gas-phase dissociative ionization e⁻ + HfBr(NMe2)2 → HfBr(NMe2)⁺ + NMe2 + 2 e⁻
functional: ωB97M-V//ωB97X-D3(BJ)
remark: not checked against measurements
thermochemical threshold energy at 0 K: 10.44 eV

gas-phase reaction BCl2(NEtMe) → BCl(NEtMe) + Cl
functional: a collision-limit estimate on CCSD(T)//PBE0-D3(BJ)
remark: not checked against measurements
log10 of an upper bound on the high-pressure rate constant in s⁻¹ (200 °C): -37.4
log10 of an upper bound on the high-pressure rate constant in s⁻¹ (300 °C): -27.8
log10 of an upper bound on the high-pressure rate constant in s⁻¹ (400 °C): -21.1

SOCl2 on clean NiSi(010) (Pnma setting, b the shortest axis), coverage 0.89 per nm², intact
functional: rev-vdW-DF2
remark: not checked against measurements; may include a relaxation of the slab itself; the thin slab distorts; the surface is metastable, as it has a lower form; at best metastable, as a reacted form is lower in r2SCAN+rVV10
adsorption energy (negative if bound): -3.43 eV

amorphous In-Ga-Zn-O (In:Ga:Zn = 2:1:3), O atom (bonded to 3 In and 1 Zn at 2.06 to 2.43 Å), defect-free, quenched sample 1
functional: r²SCAN
remark: such values missed their lab check; a learned potential made the glass
quadrupole coupling C_Q of ¹⁷O: 5.20 MHz
field-gradient asymmetry η: 0.36